{"compound": "cubic Ti2MoRu", "space_group": "No. 225", "method": "PBEsol", "bulk modulus B [GPa]": 209}
{"compound": "monoclinic CsKAgSb", "space_group": "No. 11", "method": "PBEsol", "bulk modulus B [GPa]": 18}
{"compound": "monoclinic NaTlCaS2", "space_group": "No. 12", "method": "PBEsol", "bulk modulus B [GPa]": 39}
{"compound": "orthorhombic GaAl5P6", "space_group": "No. 25", "method": "r2SCAN", "bulk modulus B [GPa]": 91}
{"compound": "rhombohedral Al3GaS3Se3", "space_group": "No. 146", "method": "r2SCAN", "bulk modulus B [GPa]": 91}
{"compound": "rhombohedral Mg2Zn5STe6", "space_group": "No. 160", "method": "PBEsol", "bulk modulus B [GPa]": 47}
{"compound": "ScAuO2", "space_group": "R-3m", "method": "vdW-DF2", "bulk modulus B [GPa]": 125}
{"compound": "rhombohedral SrCdC2N4", "space_group": "No. 166", "system": "1/1 superlattice", "method": "PET-OMat-S (machine-learned potential)", "bulk modulus B [GPa]": 67}
{"compound": "monoclinic MgCdZn2S4", "space_group": "No. 8", "method": "HSEsol", "bulk modulus B [GPa]": 72}
{"compound": "cubic RuLiZn2", "space_group": "No. 225", "method": "PBEsol", "bulk modulus B [GPa]": 123}
{"compound": "tetragonal TiPtO4", "space_group": "No. 109", "method": "SG4", "bulk modulus B [GPa]": 242}
{"compound": "rhombohedral In2SeS", "space_group": "No. 160", "method": "PET-OMAD-S (machine-learned potential)", "bulk modulus B [GPa]": 44}
{"compound": "monoclinic Mg5ZnS2Te4", "space_group": "No. 8", "method": "HISS", "bulk modulus B [GPa]": 46}
{"compound": "hexagonal TaWSe2Te2", "space_group": "No. 187", "method": "rVV10", "bulk modulus B [GPa]": 39}
{"compound": "BaIn2P2", "space_group": "R-3m", "method": "PBEsol", "bulk modulus B [GPa]": 53}
{"compound": "orthorhombic SrCa4Bi2O2", "space_group": "No. 25", "method": "MACE-MPA-0 (machine-learned potential)", "bulk modulus B [GPa]": 45}
{"compound": "rhombohedral Mg2CdZn2O5", "space_group": "No. 160", "method": "PBEsol", "bulk modulus B [GPa]": 123}
{"compound": "Bi4TeSO12", "space_group": "C222", "method": "MACE-MPA-0+D3(BJ) (machine-learned potential)", "remark": "doubtful: the cell is unstable against strain in DFT", "bulk modulus B [GPa]": 130}
{"compound": "triclinic CuAgIn2Se2Te2", "space_group": "No. 1", "method": "PBEsol", "bulk modulus B [GPa]": 52}
{"compound": "tetragonal Nb3TaMo4", "space_group": "No. 123", "method": "MACE-MPA-0 (machine-learned potential)", "bulk modulus B [GPa]": 259}
{"compound": "monoclinic SrGeTa2O8", "space_group": "No. 12", "method": "CHGNet 0.3.0 (machine-learned potential)", "bulk modulus B [GPa]": 41}
{"compound": "trigonal RaP2O6", "space_group": "No. 162", "method": "PBEsol", "bulk modulus B [GPa]": 142}
{"compound": "pyrite-type RuO2", "method": "PET-OMAD-S (machine-learned potential)", "bulk modulus B [GPa]": 295, "experiment": "bulk modulus = 399 GPa (cubic Pa-3)"}
{"compound": "tetragonal Sn3Si2", "space_group": "No. 141", "method": "GFN1-xTB (tight binding)", "bulk modulus B [GPa]": 66}
{"compound": "Ta2CrCo", "space_group": "Fm-3m", "method": "GAM", "bulk modulus B [GPa]": 212}
{"compound": "monoclinic Mg4InGaNb2N8", "space_group": "No. 6", "method": "MACE-MPA-0 (machine-learned potential)", "bulk modulus B [GPa]": 120}
{"compound": "Cs3RbS2", "space_group": "P-4m2", "method": "optPBE-vdW", "bulk modulus B [GPa]": 15}
{"compound": "cubic In3BN4", "space_group": "No. 215", "method": "PBEsol", "bulk modulus B [GPa]": 173}
{"compound": "rhombohedral LaCeTiAlO6", "space_group": "No. 146", "method": "MACE-MPA-0 (machine-learned potential)", "remark": "doubtful: the cell is unstable against strain in DFT", "bulk modulus B [GPa]": 178}
{"compound": "BaNbAuAs2", "space_group": "I-4m2", "method": "PBEsol", "bulk modulus B [GPa]": 68}
{"compound": "Ag4Sn", "space_group": "C2/m", "method": "PBEsol", "bulk modulus B [GPa]": 105}
{"compound": "tetragonal ZrPt2", "space_group": "No. 139", "method": "PBEsol", "bulk modulus B [GPa]": 206}